Simulation summary

indium gallium zinc oxide (ZnInGaO4) (Cmcm, orthorhombic), F replacing O, site 8f at 0 0.24 0.51, in the growth that favours it most
functional: r²SCAN with HSE06 band edges
formation energy at the VBM for charge state +1: -2.24 eV
formation energy at the VBM for charge state 0: 0.48 eV

ZnLa2BaS5 (I4/mcm, tetragonal), interstitial H, in the growth that favours it most
functional: r²SCAN with HSE06 band edges
formation energy at the VBM for charge state +1: -0.06 eV
formation energy at the VBM for charge state -1: 3.79 eV

SrLaAgSe2S (Cmcm), Mg on La's site, in the growth that favours it most
functional: r²SCAN+rVV10 with HSE06 band edges
remark: further charges may be stable
formation energy at the VBM for charge state 0: 1.62 eV
formation energy at the VBM for charge state -1: 1.94 eV

gallium vanadate (GaVO4) (C2/m, monoclinic), vanadium-site vacancy, in the growth that favours it most
functional: r²SCAN with HSE06 band edges
formation energy at the VBM for charge state +3: 2.93 eV
formation energy at the VBM for charge state +2: 3.44 eV
formation energy at the VBM for charge state 0: 5.94 eV
formation energy at the VBM for charge state -1: 7.63 eV
formation energy at the VBM for charge state -2: 10.39 eV
formation energy at the VBM for charge state -4: 15.41 eV